First-principles data

crystal	space group	method	remark	relative energy E<sub>rel</sub> (reference: Pnma structure) [meV per atom]
NbNiSi	Imma	RPA@r2SCAN	-	71.83
WP	P6<sub>3</sub>/mmc	LDA	doubtful: it includes the strain energy of another functional's geometry	729.0
CO2	P42/mnm	r2SCAN+D4	-	-3.45
BiSF	P6<sub>3</sub>mc	LDA (VWN)	doubtful: it includes the strain energy of another functional's geometry	61.28
TiPdGe	P-6m2	SCAN	doubtful: it includes the strain energy of another functional's geometry	67.61
SnCl<sub>2</sub>	Fm-3m	SevenNet-l3i5 (machine-learned potential)	doubtful: it includes the strain energy of another functional's geometry	25.22
FeAl	Pm-3m	MEAM (force field)	-	-49.29
TlPbBr<sub>3</sub>	I4/mcm	N12-SX	doubtful: it includes the strain energy of another functional's geometry	28.57
TiPtSi	P-62m	r2SCAN+rVV10	-	45.46